Simulation summary

RPBE on rescaled r²SCAN geometries run on molybdenum (No. 229), Mn_Mo-O_i pair, 108-site supercell (remark: not checked against measurements; the functionals find different magnetic states; only an order of magnitude, with no vibrational entropy) finished: log10 of the equilibrium association constant K = [XY]/([X][Y]) in dilute solution at 100 °C (pair and free-solute concentrations per host atom) = 11.1, log10 of the equilibrium association constant K = [XY]/([X][Y]) in dilute solution at 400 °C (pair and free-solute concentrations per host atom) = 6.3
PBEsol on rescaled r²SCAN geometries run on Rh (Fm-3m), Ti-O pair (Ti on Rh's site and interstitial O), 108-site supercell (remark: not checked against measurements; the interaction reaches far, so further shells and periodic images may matter; only an order of magnitude, with no vibrational entropy) finished: log10 of the equilibrium association constant K = [XY]/([X][Y]) in dilute solution at 100 °C (pair and free-solute concentrations per host atom) = 12.1, log10 of the equilibrium association constant K = [XY]/([X][Y]) in dilute solution at 400 °C (pair and free-solute concentrations per host atom) = 7.0
r2SCAN meta-GGA run on ruthenium metal (No. 194), Ta_Ru-N_i pair, 96-site supercell (remark: not checked against measurements; only an order of magnitude, with no vibrational entropy) finished: log10 of the equilibrium association constant K = [XY]/([X][Y]) in dilute solution at 100 °C (pair and free-solute concentrations per host atom) = 8.7, log10 of the equilibrium association constant K = [XY]/([X][Y]) in dilute solution at 400 °C (pair and free-solute concentrations per host atom) = 5.2